Formula	Symmetry	System	Functional	Remark	Result	expt.
Ca2IrNiO6	C2/m, #12	-	r2SCAN	-	unit-cell parameter a 9.359 angstrom; lattice parameter b 5.415 angstrom; cell length c 5.473 angstrom	-
TiMnCo4	F-43m	Cu substituting for Co, 1 in 16	r2SCAN	doubtful	unit-cell parameter a 6.658 angstrom; mean distance between the dopant and its 6 nearest neighbours 2.383 angstrom; change in average atomic volume 0.601 %	-
ScHfIrRh	F-43m	Ru substituting for Rh, 1 in 8	r2SCAN	-	unit-cell parameter a 6.470 angstrom; mean distance between the dopant and its 8 nearest neighbours 2.795 angstrom; change in average atomic volume -0.180 %	-
Al3CuNb2	P63/mmc, #194	-	r2SCAN	-	unit-cell parameter a 5.125 angstrom; cell length c 7.958 angstrom	-
Sr2ScAu4Ga3	P-4m2	-	r2SCAN	-	unit-cell parameter a 4.481 angstrom; cell length c 11.01 angstrom	-
Ge2Ni2Pd	Pm, #6	-	r2SCAN	-	unit-cell parameter a 5.287 angstrom; lattice parameter b 3.676 angstrom; cell length c 6.915 angstrom; crystal density 9.160 g/cm³; average distance from each atom to its closest neighbor 2.398 angstrom; conventional unit cell angle β 95.20 degrees	-
BaMg2Ga6	Immm	La substituting for Ba, 1 in 4	r2SCAN	-	unit-cell parameter a 4.311 angstrom; lattice parameter b 7.488 angstrom; cell length c 12.02 angstrom; mean distance between the dopant and its 12 nearest neighbours 3.381 angstrom; change in average atomic volume -2.064 %	-
Cs2SbTl	P21/m, #11	In_Tl, 12.5% In	HSE06	-	unit-cell parameter a 7.879 angstrom; lattice parameter b 4.769 angstrom; cell length c 11.30 angstrom; mean distance between the dopant and its 2 nearest neighbours 2.934 angstrom; change in average atomic volume -0.207 %	-
CN4Nb3Ta2	P-6m2, #187	vanadium substitutional on Nb (site 2 of 2), 1 in 12	r2SCAN	-	unit-cell parameter a 2.959 angstrom; cell length c 14.30 angstrom; mean distance between the dopant and its 6 nearest neighbours 2.191 angstrom; change in average atomic volume -0.934 %	-
CHfNNb	P4mm, #99	-	r2SCAN	-	unit-cell parameter a 3.187 angstrom; cell length c 18.14 angstrom	-
C3SiW4	P63/mmc, #194	N_C (site 1 of 2), 16.7% N	r2SCAN	-	unit-cell parameter a 3.081 angstrom; cell length c 22.44 angstrom; mean distance between the dopant and its 6 nearest neighbours 2.261 angstrom; change in average atomic volume -0.364 %	-
Cr4HfZr	F-43m, #216	-	r2SCAN	-	unit-cell parameter a 7.082 angstrom	-
Nb2S8TaW	P-6m2, #187	P_S (site 3 of 4), 1 in 32	r²SCAN+D3(BJ)	doubtful: the cells may differ in a second way, such as a distortion that only some of them made, so their differences needn't come from the stated change	unit-cell parameter a 3.292 angstrom; mean distance between the dopant and its 3 nearest neighbours 2.439 angstrom; change in average atomic volume 0.055 %	-
Al2BaO4	P6322, #182	Pb_Al, 25% Pb	HSE06	-	unit-cell parameter a 5.466 angstrom; cell length c 8.749 angstrom; mean distance between the dopant and its 4 nearest neighbours 2.172 angstrom; change in average atomic volume 8.540 %	-
SiW2	I4/mcm, #140	-	r2SCAN	-	unit-cell parameter a 5.943 angstrom; cell length c 4.896 angstrom	-
MoSTe	P-6m2	-	r²SCAN+D3(BJ)	-	unit-cell parameter a 3.338 angstrom; cell length c 13.24 angstrom	-
NaH3ZnO3	P42bc	-	HSE06	-	unit-cell parameter a 10.79 angstrom; cell length c 5.409 angstrom; crystal density 2.940 g/cm³; average distance from each atom to its closest neighbor 1.266 angstrom; separation of the closest pair of atoms 0.966 angstrom	a = 10.839, c = 5.308 Å (190 K)
AgAl4Ni3	P4/mmm, #123	Co_Ni (site 1 of 2), 1 in 12	r2SCAN	-	unit-cell parameter a 2.872 angstrom; cell length c 12.42 angstrom; mean distance between the dopant and its 8 nearest neighbours 2.466 angstrom; change in average atomic volume -0.188 %	-
Ga4MgV2	I4/mmm, #139	-	r2SCAN	-	unit-cell parameter a 6.455 angstrom; cell length c 5.172 angstrom	-
Ag4CaMg2	I4/mmm, #139	-	r2SCAN	-	unit-cell parameter a 7.103 angstrom; cell length c 5.625 angstrom; crystal density 6.087 g/cm³; average distance from each atom to its closest neighbor 2.832 angstrom; mean separation ⟨d⟩ between calcium and its 20 closest neighbors 3.512 angstrom	-
kusachiite (Bi2CuO4)	-	Ni_Bi, 1 in 8	PBEsol	not the ground state	unit-cell parameter a 8.299 angstrom; cell length c 5.802 angstrom; mean distance between the dopant and its 4 nearest neighbours 1.946 angstrom; change in average atomic volume -3.376 %	-
Ca4Ag3Ge	R-3m	-	r2SCAN	-	unit-cell parameter a 5.153 angstrom; cell length c 25.62 angstrom	-
LuCuIn	P31m	Ca substituting for Lu, 1 in 9	r2SCAN	-	unit-cell parameter a 7.409 angstrom; cell length c 3.783 angstrom; mean distance between the dopant and its 11 nearest neighbours 3.130 angstrom; change in average atomic volume 0.937 %	-
CsFS2Th	P21/m, #11	-	r2SCAN	-	unit-cell parameter a 8.374 angstrom; lattice parameter b 4.221 angstrom; cell length c 9.441 angstrom; crystal density 4.678 g/cm³; average distance from each atom to its closest neighbor 2.585 angstrom; conventional unit cell angle β 107.6 degrees	-